First-principles data

Task: estimate the r2SCAN+rVV10 result for a (100)-oriented tetragonal Ge₂O₆Ti surface [P4₂/mnm, tetragonal].
Answer: surface energy 1.31 J/m2